Simulation summary

compound, symmetry, system, theory, remark, result, experimental value
rhombohedral Sb₂SSeTe, R3m, "Sn_Sb (3-fold site), 1 out of 14", PBE+D3(BJ), -, ΔE_sub -0.17 eV, -
trigonal ZrSSe, P3m1, "sheet, 1 monolayer", PET-OMAD-S+D3(BJ) (machine-learned potential), -, cleavage energy E_cl 0.71 J/m², -
orthorhombic Cs₂SnBr₃Cl₃, Fmm2, -, rev-vdW-DF2, doubtful: it includes the strain energy of another functional's geometry, mixing enthalpy with respect to Fm3̄m Cs₂SnCl₆ and Fm3̄m Cs₂SnBr₆ 4.933 meV atom⁻¹, -
orthorhombic NbWSe₄, Pmmn, "neutral W_Nb, 24-atom simulation cell", PBE+D3(BJ), -, mean outward relaxation of the nearest neighbours around the defect -0.033 angstrom; maximum displacement of a host atom from its unrelaxed position 0.051 angstrom, -
Si2CGe, R3m, "(11-20) surface, 10.0 Å film", DFT (r2SCAN), -, DOS near E_F (about ±0.2 eV) 0.264 states/eV per atom, -
beta-yttrium disilicate(110) slab, -, 10.8 Å thick, DFT (r2SCAN), -, valence band maximum below the vacuum level 6.52 eV, -
marcasite iron ditelluride(001) slab, Pnnm, 3.8 Å thick, SevenNet-0 (machine-learned potential), -, γ_surf 0.48 J/m², -
monoclinic NbS₂Cl₂, C2/m, "sheet, 2 monolayers", DFT (LDA), -, electron affinity 4.29 eV, -
Sn2S3Se, Imm2, "(110) surface, 15.7 Å film", PBE+D3(BJ), doubtful: it includes the strain energy of another functional's geometry, γ_surf 0.49 J/m², -
rhombohedral BiInSe₂Te, R3m, -, PBE+D3(BJ), -, unit-cell edge length a 4.155 angstrom; c lattice constant 28.44 angstrom; ρ 7.139 g/cc; mean nearest-neighbour distance 2.851 angstrom; average spacing between adjacent layers 9.481 angstrom, -
HgBa2CuO4, P4/mmm, "neutral Hg interstitial, 32-atom cell", optB88-vdW, -, DOS near E_F (about ±0.4 eV) 0.094 states/eV per atom, -
orthorhombic AuHgTeI, Pmma, -, PET-OMAD-S (machine-learned potential), -, highest Gamma-point phonon wavenumber of the calculated cell 186.3 1/cm, -
monoclinic ordered In₀.₅Ga₀.₅AlSb₀.₅As₂.₅, Cm, -, PET-MAD-S 1.6 (machine-learned potential), doubtful: the cell and its end members may not have kept one structure, mixing enthalpy with respect to Cm In₂GaAl₂As₅ and Cm Sb₂GaAl₂As₅ 35.40 meV atom⁻¹, -
TaNb2P3, Fdd2, "Zr substituting for Ta, 25% Zr", TPSS, -, calculated energy gap between occupied and unoccupied states 0.000 eV, -
MoSSe, Pm, -, PBE+D3(BJ), -, unit-cell edge length a 5.558 angstrom; lattice constant b 3.211 angstrom; c lattice constant 12.41 angstrom; ρ 6.205 g/cc; mean nearest-neighbour distance 2.441 angstrom; β (conventional cell) 90.00 degrees, -
MgZnH3F, Cm, -, RPBE, -, calculated band gap 1.97 eV, -
orthorhombic ordered TlGaTe₁.₅Se₀.₅, Fmm2, -, DFT (PBEsol), -, E_f -0.37 eV atom⁻¹, -
Li2O, Fm-3m, "(111) surface, 7.9 Å film", PBE+D3(BJ), -, valence band maximum below the vacuum level 3.85 eV, -
trigonal YPdAl, P31m, -, DFT (PBEsol), -, unit-cell edge length a 7.066 angstrom; c lattice constant 4.025 angstrom, -
trigonal HfTi₂N₃, P3̄m1, -, DFT (PBEsol), -, unit-cell edge length a 3.059 angstrom; c lattice constant 7.427 angstrom, -
wulfenite (lead molybdate), -, -, DFT (PBEsol), -, unit-cell edge length a 5.423 angstrom; c lattice constant 11.96 angstrom; ρ 6.934 g/cc; mean nearest-neighbour distance 1.914 angstrom; shortest interatomic distance 1.779 angstrom, "a = 5.435, c = 12.11 Å (wulfenite), density 6.92 g/cm³ (scheelite)"
trigonal ordered Hf₀.₂Ti₀.₈Se₂, P3̄m1, -, PBE+D3(BJ), -, DOS near E_F (about ±0.4 eV) 0.295 states/eV per atom, -
orthorhombic ordered W₀.₂₅Mo₀.₇₅O₃, Amm2, -, DFT (PBE), doubtful: it includes the strain energy of another functional's geometry, E_f -1.90 eV atom⁻¹, -
trigonal HfSSe, P3m1, "sheet, 5 monolayers", PBE+D3(BJ), -, electron affinity 5.11 eV, -
trigonal InGaBAs₃, P3m1, "neutral V_In, 24-atom host supercell, chemical potentials taken from the elemental phases", PET-MAD-S 1.6 (machine-learned potential), -, defect formation enthalpy ΔH_f 2.18 eV, -
wurtzite ZnSe, P63mc, -, LAK, -, calculated band gap 2.47 eV, band gap 2.8 eV (wurtzite)
rhombohedral Lu₃GaO₆, R3̄, -, SevenNet-l3i5 (machine-learned potential), -, polycrystalline shear modulus in the Voigt-Reuss-Hill approximation 67.54 GPa; Young's modulus E in the Hill approximation 177.8 GPa; C11 274.3 GPa; C12 107.2 GPa; C13 120.2 GPa; C33 212.6 GPa, -
HfRu, -, "(110) film, thickness ~9 Å, Zr replacing the outermost Hf atoms", PBE+SOC, -, DOS near E_F (about ±0.2 eV) 0.716 states/eV per atom, -
InAl2As3, C222, "P substituting for As (next to 3 Al and 1 In), 1 in 12", hybrid DFT (HSE06), -, calculated largest energy gap near the Fermi level 2.057 eV; calculated energy gap between occupied and unoccupied states 2.057 eV, -
tetragonal diiron arsenide(001) slab, P4/nmm, 5.8 Å thick, DFT (LDA), doubtful: it includes the strain energy of another functional's geometry, γ_surf 1.51 J/m², -
CdHgZn3S5, R3m, -, Stillinger-Weber (force field), -, bulk modulus B_0 84 GPa, -
CdH₂O₂, -, "F_O in a sheet, 1 out of 14", DFT (LDA), doubtful, work function 2.41 eV, -